Q: What does r²SCAN on r²SCAN+rVV10 geometries give for intact adsorbed OH on bare cubic TaN(100), distorted (coverage 0.65 per nm²) (remark: the thin slab distorts; the surface is metastable, as it has a lower form)?
A: The work function with the adsorbate is 3.33 eV.

Task: estimate the HSE06 result for the N(O)–N(O) pair in argutite (germanium(IV) oxide) (charge +1, spin 1/2, about C1 symmetry, nucleus: Ge with 5 O at 1.86 to 1.94 Å and 1 N at 1.96 Å, 2.74 Å from the atom with the most spin) (remark: this charge is never the stable one; the isotropic part lacks core polarization).
Answer: isotropic ⁷³Ge hyperfine coupling a -22.9 MHz and axial ⁷³Ge hyperfine coupling b (A∥ = a + 2b) -1.36 MHz

Task: estimate the transition-state theory on r²SCAN+rVV10 result for the reaction Ga-O + NH3 → Ga-NH2 + H-O of one molecule with one Ga-O bond in glassy InGaZnO₄ (scission of one typical 1.84 Å bond, first shell of attacked Ga: 4 O, of departing O: 2 Ga + 1 Zn, O-centered angles involving this bond 111° and 113°) (remark: not checked against measurements; a learned potential made the glass; other bonds change too; the search is unsure in glasses with a metal; the attacked bond doesn't fully break; no tunnelling or back reaction).
Answer: log10 of the rate per bond in s⁻¹ (in equilibrium with the gas at 1 bar, 400 °C) -15.0 and log10 of the rate per bond in s⁻¹ (in equilibrium with the gas at 1 bar, 900 °C) -6.6

Task: estimate the r2SCAN result for the Ta(Zr)–Si(Zr) pair in monoclinic zirconium(IV) oxide (defect charge +1, C1 point symmetry).
Answer: mean distance from Si to 3 O neighbours (for the defect's Si) 1.659 Å and net spin moment 0 μB

Q: What does HSE06 give for the Li(Zn)–Li(Zn) pair in zincite (zinc monoxide) (charge -1, spin 1/2, about C1 symmetry, nucleus: Li with 4 O at 1.92 to 2.04 Å, part of the defect, 2.04 Å from the atom with the most spin)?
A: The principal ⁷Li hyperfine value (smallest in size) is 3.09 MHz, the principal ⁷Li hyperfine value (middle in size) is -5.07 MHz and the principal ⁷Li hyperfine value (largest in size) is -5.82 MHz.

Task: estimate the result of a mean-field microkinetic model on rev-vdW-DF2 (worse than guessing on published processes) for thermal-mode ALD of Mo₅Si₃, step 1 MoBr₄, step 2 Si₂H₆, on the Si-terminated Mo₅Si₃(110) growth surface (doses: 10 Pa for 2 s then 100 Pa for 10 s, with 5 s purges) (remark: this model missed its lab check; growth from the precursor alone may be false; some by-products' volatility is assumed; no growth of Mo5Si3; that may be false, as this functional puts deposition too far uphill).
Answer: net Mo growth per cycle (100 °C) 0.00 atoms/nm², net Si growth per cycle (100 °C) 0.00 atoms/nm², net Mo growth per cycle (200 °C) 0.00 atoms/nm², net Si growth per cycle (200 °C) 0.00 atoms/nm², net Mo growth per cycle (300 °C) 0.00 atoms/nm² and net Si growth per cycle (300 °C) 0.00 atoms/nm²

Q: What does HSE06 give for interstitial H near the interface of SiO2 on relaxed Si0.75Ge0.25(001) (d = 0.2 Å from interface 1 into Si₀.₇₅Ge₀.₂₅, q = +1: 2 Si neighbours, q = -1: 1 Si neighbours) (remark: one site in one model)?
A: The net spin moment (charge state 0) is 1 μB, the length of the H atom's shortest bond, to Si (charge state 0) is 1.487 Å, the intrinsic atomic orbital (IAO) charge of the H atom (charge state 0) is -0.18 e and the largest Hirshfeld spin of one atom, on Si (charge state 0) is 0.44 μB.

Q: What does PBEsol on HSE06 geometries give for Ga on Al's site next to a vacancy of N in wurtzite AlN (P63mc) (charge -2, spin 1/2, about Cs symmetry, nucleus: Al with 3 N at 1.99 to 2.01 Å, with the most spin)?
A: The quadrupole coupling eQVzz/h of ²⁷Al is 5.04 MHz and the net spin on the atom (in its Voronoi cell) is 0.198 electrons.

Q: What does HSE06 give for the Br(F) defect in β-yttrium(III) fluoride (site 4c, coordination 3 Y + 8 F, d_mean = 2.63 Å) (remark: a charge may not be stable)?
A: The zero phonon line (electron capture at charge +1) is 7.61 eV, the relaxation energy (electron capture at charge +1) is 1.41 eV, the mean phonon energy (electron capture at charge +1) is 47 meV, the lower bound on the Huang Rhys factor (electron capture at charge +1) is 30.1, the classical barrier to nonradiative capture (electron capture at charge +1) is 6.80 eV and the emission peak if radiative (electron capture at charge +1) is 6.20 eV.

Q: What does r²SCAN+rVV10//rev-vdW-DF2 give for the reaction Al(N(CH3)2)I2* → Al(N(CH3)2)I* + I* on Al/Cu-terminated θ-CuAl2(101) (remark: the same calculation in rev-vdW-DF2 missed its lab check)?
A: The activation barrier from the adsorbed reactant is 0.01 eV and the energy of the transition state relative to the gas-phase reactant is -2.57 eV.

Task: estimate the r2SCAN result for an In atom (with a share of the trapped electrons; neighbours O at 2.14, 2.16, 2.17 and 2.18 Å; nearest metal In at 3.05 Å; 5.47 Å from the defect) at interstitial H (charge -1; as a hydroxyl; nearest metals In at 2.6 Å, In at 2.7 Å, In at 2.7 Å, In at 3.0 Å and In at 3.1 Å) in amorphous In-Zn oxide (In:Zn = 5:1) (remark: a learned potential made the glass; it may ionize in a larger cell; metals trap two of the electrons, and in HSE06 such forms are almost never as stable as charge +1; includes a lasting rearrangement of the glass).
Answer: gain of s electrons in the atom's sphere (relative to the same atom without the defect) 0.07

Q: What does transition-state theory with Eckart tunneling on ωB97M-V//ωB97X-D3(BJ) give for the gas-phase silylation Ir(acac)(CO)2 + Si2Cl6 → Ir(SiCl3)(CO)2 + SiCl3OC(CH3)(CHC(CH3)(O)) (acac: acetylacetonate) (remark: not checked against measurements; part of the path wasn't followed, so the barrier may be higher; the pair may be trapped as a complex)?
A: The log10 of the reaction probability per collision (100 °C, high-pressure limit) is -21.6, the log10 of the reaction probability per collision (200 °C, high-pressure limit) is -18.3, the log10 of the reaction probability per collision (300 °C, high-pressure limit) is -16.2 and the log10 of the reaction probability per collision (400 °C, high-pressure limit) is -14.7.

Task: estimate the rev-vdW-DF2 result for the reaction Rh(acac)(cod)* → Rh(cyclo[CCH2CH2CHCHCH2CH2CH])(acac)* + H* on Rh(100) (acac: acetylacetonate, cod: 1,5-cyclooctadiene) (remark: this method missed its lab check).
Answer: activation barrier from the adsorbed reactant 0.10 eV and energy of the transition state relative to the gas-phase reactant -3.16 eV

Task: estimate the LAK on r²SCAN geometries result for an O atom (bonded to 1 In and 3 Zn; to 1 In and 2 Zn without the defect; 2.68 Å from the defect) at interstitial H (charge -1; as H on metal; nearest metals Zn at 1.9 Å, In at 1.9 Å, Zn at 2.2 Å, Zn at 2.5 Å and Zn at 3.2 Å) in amorphous In-Ga-Zn oxide (In:Ga:Zn = 1:1:4) (remark: such values missed their lab check; a learned potential made the glass; usually not the lowest form at this charge; includes a lasting rearrangement of the glass).
Answer: quadrupole coupling C_Q of ¹⁷O -2.19 MHz

Task: estimate the ωB97M-V//r²SCAN+rVV10 result for the reaction Ta(NMe2)5 → Ta(NMe2)4* + NMe2* (dissociative adsorption) on bare monoclinic HfO₂(-111) (cell cross-section 1.31 nm² parallel to the surface) (remark: r2SCAN+rVV10 missed its lab check on barriers; a higher saddle may lie on the way; a lower path may exist).
Answer: activation barrier (from the adsorbed state) 1.50 eV, transition-state energy (relative to the separated reactants) -1.01 eV, reverse barrier 1.35 eV and overall barrier (largest rise from any state to a later one) 1.50 eV

Task: estimate the rev-vdW-DF2 result for a heterostructure of monolayer SnSe₂ on polar monolayer CuInP₂Se₆ (√3×√3/1×1 supercell, twist angle 30°, polar layer strained to match, its polarization pointing toward SnSe₂, which is on its Cu side) (remark: not checked against measurements; sensitive to the choice of valence shells).
Answer: interlayer binding energy 18.47 meV/Å² and interlayer spacing between the facing atomic planes 3.040 Å

Task: estimate the r2SCAN result for the V(Al)–Cᵢ pair in titanium trialuminide (I4/mmm) (vacant Al 2b site, D0_22 (TiAl3-type) lattice) (remark: not checked against measurements).
Answer: formation energy relative to that of C's most stable site (extreme Al-rich limit, where a native defect costs no energy) 2.17 eV, formation energy relative to that of C's most stable site (extreme Ti-rich limit, where a native defect costs no energy) 1.50 eV and formation energy relative to that of C's most stable site (chemical potentials midway between their two extremes) 1.83 eV

Q: What does HSE06 give for Be on C's site next to interstitial H in C (Fd-3m) (charge 0, spin 1/2, about Cs symmetry) (remark: probably depends on the cell's size)?
A: The net spin on all the Be atoms is 0.07 electrons, the net spin on all the C atoms is 0.90 electrons and the net spin on all the H atoms is 0.03 electrons.

Q: What does PBEsol ΔSCF on HSE06 geometries give for an In atom (bonded to 6 O at 2.11 to 2.48 Å; 3.6 Å from the defect's centre; 0.3 Å into the amorphous InGaZnO4 from the interface) at an O vacancy with added H (charge +3; 0.6 Å into the amorphous InGaZnO4 from the interface) in a stack of a-SiO₂ on a-InGaZnO₄ (model 2) (remark: atoms' shifts narrowly missed their lab check; one small model of the interface; includes a wider rearrangement of the stack; atoms move off their sites; the passivant doesn't stay bonded at the defect; a final state kept from drawing electrons into an empty level)?
A: The core-level In 3d binding-energy shift (relative to the mean line inside the amorphous InGaZnO4 without the defect) is 1.25 eV, the initial-state part of the In 3d shift (relative to the mean line inside the amorphous InGaZnO4 without the defect) is 1.12 eV and the final-state (screening) part of the In 3d shift (relative to the mean line inside the amorphous InGaZnO4 without the defect) is 0.13 eV.

Q: What does transition-state theory on PBEsol give for the Hf monomer at an A step (square microfacet) on Pt(111) (remark: the same calculation in r2SCAN+rVV10 missed its lab check on barriers; the adatom is metastable, as it's lower once it enters or rearranges the surface)?
A: The rate per path of hopping along the step's foot (25 °C) is 0.054 s⁻¹, the rate per path of hopping along the step's foot (100 °C) is 32 s⁻¹, the rate per path of hopping along the step's foot (250 °C) is 45000 s⁻¹ and the rate per path of hopping along the step's foot (400 °C) is 2.5e+06 s⁻¹.

Task: estimate the HSE06 result for a Si vacancy near the pseudomorphic Si₀.₅Ge₀.₅/Si(001) interface (2.0 Å into the Si from interface 1, at a site bonded to 4 Si, Fermi level at the VBM of Si0.5Ge0.5, against Si) (remark: one site in one model; not checked against measurements).
Answer: formation energy (charge -2) 4.63 eV

Task: estimate the r²SCAN+rVV10 result for a gain peak (mostly the symmetric C-H stretch of CH2 bonded to C and Mo) in the infrared difference spectrum (after less before, reacting groups only, field normal to the surface, 20 cm-1 line width) of the step O-MoCl4* + BEt3 → O-MoEtCl3* + BEt2Cl (earlier: MoCl5 binds at O-H and loses Cl as HCl) on alpha-cristobalite SiO₂ (101) surface carrying 4.9 × 10¹⁴ single silanols/cm² (cell covering 1.6 square nanometres) (remark: not checked against measurements; the product may have lower forms).
Answer: infrared intensity gained (per cell, as that of one line of the same height) 3.8 km/mol

Task: estimate the TASK result for a Ga dangling bond (backed by two As and one O) with Ge in place of the Ga near the interface of Al2O3 on cation-terminated In0.5Ga0.5As(001) (in the In₀.₅Ga₀.₅As layer, 0.3 Å from its lower cation-terminated (001) boundary with Al₂O₃ (interface 2)) (remark: one site in one model; shallow levels aren't counted).
Answer: stable charge across the gap of In0.5Ga0.5As 0.00 e

Task: estimate the RPBE//r²SCAN+rVV10 result for the reaction Si-H* + Co(iPr-amd)2 → Si-Co(iPr-amd)* + HiPr-amd (ligand exchange on a hydrogen-ended surface; iPr-amd = N,N'-diisopropylacetamidinato) on H-passivated Si(100)-(2×1), each dimer atom bonded to one H (cell cross-section 1.18 nm² parallel to the surface) (remark: not checked against measurements).
Answer: desorption energy of the gaseous product -0.90 eV

Q: What does HSE06 give for the S(C)–O(C) pair in 4H-carborundum (4H polytype, charge +1, spin 1/2, on the hexagonal site of C and the hexagonal site of C, about C1 symmetry, nucleus: Si with 3 C at 1.83 to 1.85 Å and 1 S at 2.17 Å, 4.55 Å from the atom with the most spin) (remark: probably depends on the cell's size; sensitive to the k-mesh)?
A: The net spin on the atom (in its Voronoi cell) is 0.011 electrons, the net s spin on the atom (in its PAW sphere) is 0.005 electrons and the net p spin on the atom (in its PAW sphere) is 0.003 electrons.

Task: estimate the PBEsol ΔSCF on HSE06 geometries result for an O atom (bonded to 1 H at 0.99 Å, 1 Zn at 1.99 Å and 1 In at 2.02 Å; bonded to the added H; 2.1 Å into the amorphous InGaZnO4 from the interface) at Si on Ga's site with added H (charge +2; 2.6 Å into the amorphous InGaZnO4 from the interface) in a stack of amorphous HfO₂/amorphous InGaZnO₄ heterostructure (remark: atoms' shifts narrowly missed their lab check; one small model of the interface; includes a wider rearrangement of the stack).
Answer: core-level O 1s binding-energy shift (relative to the mean line inside the amorphous InGaZnO4 without the defect) 0.82 eV, initial-state part of the O 1s shift (relative to the mean line inside the amorphous InGaZnO4 without the defect) 0.16 eV and final-state (screening) part of the O 1s shift (relative to the mean line inside the amorphous InGaZnO4 without the defect) 0.66 eV

Task: estimate the r2SCAN result for an additional Br atom in a-MoN (in one cell, at the most stable site, with nearby atoms Mo 2.51, Mo 2.52, Mo 2.60, N 2.64, Mo 2.67, N 2.72 Å away) (remark: a most stable site has a host atom moved to another place, and a lower one may have been missed; a learned potential made the glass).
Answer: vibrational frequency of Br in the fixed host (lowest of three modes) 162 cm⁻¹, vibrational frequency of Br in the fixed host (middle of three modes) 214 cm⁻¹ and vibrational frequency of Br in the fixed host (highest of three modes) 242 cm⁻¹

Task: estimate the r2SCAN result for an O atom (bonded to 3 Ga; 3.18 Å from the defect) at an O vacancy (charge 0; the missing O was bonded to 2 Ga and 1 Zn; nearest metals Ga at 1.5 Å, Ga at 1.7 Å, Zn at 2.5 Å, Ga at 3.5 Å and Ga at 3.8 Å) in amorphous gallium zinc oxide with an atomic Ga:Zn ratio of 1:1 (remark: not checked against measurements; a learned potential made the glass; with the core hole its sign may differ).
Answer: initial-state O 1s binding-energy shift (relative to its element's mean in the defect-free film) 0.11 eV and initial-state O 1s binding-energy shift (relative to the same atom without the defect) 0.06 eV

Task: estimate the HISS result for the V(In)–Zn(In) pair in bixbyite diindium trioxide (Ia-3) (In sites: CN = 6 to O, d_avg = 2.18 Å, and CN = 6 to O, d_avg = 2.19 Å, M = 3 μB (q = +1), 2 μB (q = 0)) (remark: the same atoms are lower as another defect; the spin is unsure).
Answer: mass-weighted displacement ΔQ between the charge states (+1/0) 3.12 amu^½ Å and largest displacement of an atom between the charge states (+1/0) 0.17 Å

Task: estimate the PBEsol result for polar orthorhombic (Pca21) HfO₂ with N on 3.12% of the anion sites and compensating vacancies on 1.56% of the O sites (biaxially strained (+2%) (111) film, Hf₃₂O₆₁N₂ cell, single-domain polarization reversal passing through the tetragonal phase) (remark: the same calculation in r2SCAN+rVV10 missed its lab check; the tetragonal structure is distorted; real films switch at far lower fields).
Answer: intrinsic coercive field from the path's steepest slope (forward) 13.4 MV/cm and intrinsic coercive field from the path's steepest slope (backward) 11.5 MV/cm

Q: What does r²SCAN+rVV10 give for an MFM capacitor at 0 V (ferroelectric: tetragonal P4mm PbZr₀.₅Ti₀.₅O₃ (001), both electrodes: Rh (001)) (17 cation planes thick, ending in PbO, ordered alloy, fcc Rh strained to fit the film, single domain, at the interface that the polarization points toward) (remark: not checked against measurements; the electrode is strained by up to 6.0%; an interface reacted)?
A: The distance from the film's outermost cations to the electrode's first plane is 2.31 Å, the buckling of the electrode's first plane is 0.94 Å, the Bader charge of the nearer half of the electrode is -1.19 e/nm², the mean Bader charge of the film's outermost O is -1.15 e and the greatest height of the film's O beyond its outermost cations is -0.40 Å.

Q: What does r2SCAN give for Ru diffusion along the coincidence interface between Rh (111) and the (0001) face of β-Si₃N₄ (25:3 lattice match, 30° rotation, strains of 2% and 2% in Si₃N₄) (remark: this method missed its lab check; an idealized interface)?
A: The activation energy including any defect formation (along [-101]) is 3.14 eV and the activation energy including any defect formation (along [1-21]) is 3.14 eV.